Simulation summary

Formula; Symmetry; System; measured; Method; Remark; Result
orthorhombic ordered SrHf0.5Ti0.5O3; No. 25; ε_biax = -1.5% in the (010) plane; -; PET-OMat-S (machine-learned potential); -; "E_strain 5.325 meV atom⁻¹; mean in-plane normal stress in the tension-positive convention -4.461 GPa"
hexagonal LaPt5; No. 191; shear strain of +3.6% between the [1-100] and [11-20] directions; -; DFT-PBE; doubtful; DOS within ~0.2 eV of E_F 0.744 states/eV per atom
WMoS4; R3m; +1.5% biaxial strain in the (0001) plane; -; DFT (r2SCAN); -; CBM effective mass 0.62 mₑ
monoclinic Si2GeN4; No. 11; +2% strain applied along the [010] axis; -; DFT (r2SCAN); -; hole effective mass m_h* harmonically averaged over directions 1.066 mₑ
orthorhombic RbBF4; No. 63; -; -; SevenNet-0+D3(BJ) (machine-learned potential); -; wavenumber of the lowest-lying optical phonon at the Brillouin zone centre (negative if imaginary) 15.48 cm-1
diamond-cubic Ge; Fd-3m; -; microindentation hardness = 7.644 GPa, longitudinal speed of sound = 5.41 km/s, transverse speed of sound = 3.1 km/s (293 K), Debye temperature = 362 K (value at 0 K); DFT-PBE; -; "Vickers hardness H_V from an empirical formula 6.549 GPa; polycrystalline P-wave velocity 4.801 km/s; S-wave velocity of the polycrystalline material 2.949 km/s; Debye temperature from elastic constants 335.1 K"
FeCo3; Pm-3m; -; -; PET-OMat-S (machine-learned potential); -; "polycrystalline P-wave velocity 5.705 km/s; S-wave velocity of the polycrystalline material 2.952 km/s; Debye temperature from elastic constants 441.6 K"
trigonal Rb4SnPtBr12; No. 164; -; -; DFT-PBE; -; calculated minimum direct band gap 1.096 eV